First-principles data

At the BEEF-vdW on rescaled rev-vdW-DF2 geometries level, C_Si in ScSi(010) (Sc-terminated, site depth 2.1 Å) (axes c < a < b) (remark: the same calculation in rev-vdW-DF2 missed its lab check on pure metals) shows an E_sub (C from CH4(g) − 2 H2(g), Si to Si(s)) of 3.34 eV.
According to r2SCAN+rVV10 on rescaled rev-vdW-DF2 geometries, one As atom replacing one Si atom 0.5 Å under the Si-terminated (112) face of MoSi2 in its tetragonal form (remark: the same calculation in rev-vdW-DF2 missed its lab check on pure metals) has an energy change on replacing one silicon atom with arsenic drawn from gaseous AsH3 less 3/2 H2, the removed atom going to solid silicon of -0.96 eV and an impurity segregation energy, E(this site) − E(same site type 4.4 Å deep) of -1.00 eV.
According to RPBE on rescaled rev-vdW-DF2 geometries, Si in place of one Ti atom 4.7 Å below the Si-terminated C54-TiSi2(111) surface (axes a < b < c) (remark: the same calculation in rev-vdW-DF2 missed its lab check on pure metals; the clean surface is partly reconstructed) has a substitutional energy of Si at the Ti site (μ_Si and μ_Ti from the pure solids) of 3.95 eV.
According to RPBE on rescaled rev-vdW-DF2 geometries, Cu in place of one Pt atom 4.0 Å below the Si-terminated PtSi(011) surface (axes b < a < c) (remark: the same calculation in rev-vdW-DF2 missed its lab check on pure metals) has a substitutional energy of Cu at the Pt site (μ_Cu and μ_Pt from the pure solids) of 1.44 eV.